{"formula": "BeZn4STe4", "sg": "I-4", "xc": "HSE06", "calculated band-gap energy [eV]": 2.72}
{"formula": "B2 GaCo", "sg": "Pm-3m", "case": "ε_biax = +2% in the (111) plane", "xc": "r²SCAN-L", "D(E) averaged from about 0.2 eV below to about 0.2 eV above E_F [states/eV per atom]": 0.723, "average electron speed at the Fermi level [10⁵ m/s]": 2.482, "strain-induced change in total energy [meV per atom]": 9.541, "half-trace of the in-plane stress tensor (compression negative) [GPa]": 7.394}